compound  system  method  remark  theoretical mean energy of the Ce f level in the gap (above the valence band edge) [eV]  theoretical bottom of the Ce f level in the gap (above the valence band edge) [eV]  theoretical top of the Ce f level in the gap (above the valence band edge) [eV]  filling of the Ce f level in the gap [%]  share on Ce of the Ce f level in the gap [%]
Zn2SnO4 (P4122):Ce_Sn 25%, 3.1×10²¹ cm⁻³  neutral dopants in a periodic supercell, undoped r2SCAN lattice parameters, without SOC  TASK on r2SCAN geometries  not checked against measurements  2.93  2.49  3.56  0.0  95